Computed values

Within r2SCAN+rVV10, ThPtAlGe2 in I4mm is found to have a ρ_calc of 10.26 g/cm³, a signed distance to the hull of all other phases (positive above) of 130 meV atom⁻¹, a cohesive energy E_c of 5.62 eV/atom and a density of states at the Fermi level of 0.31 per eV per atom.
Y2CuO2Br3 in Pm was studied in r2SCAN+rVV10, where its ρ_calc equals 5.04 g/cm³, its signed distance to the hull of all other phases (positive above) equals 65 meV atom⁻¹ and its cohesive energy E_c equals 5.34 eV/atom.
half-Heusler TiPdGe was studied in r²SCAN, where its ρ_calc equals 7.28 g/cm³ and its cohesive energy E_c equals 4.89 eV/atom.
Within PBE, Ca3Ni5In in P-3m1 is found to have a ρ_calc of 5.64 g/cm³, a signed distance to the hull of all other phases (positive above) of 42 meV atom⁻¹, a cohesive energy E_c of 3.74 eV/atom and a density of states at the Fermi level of 0.56 per eV per atom.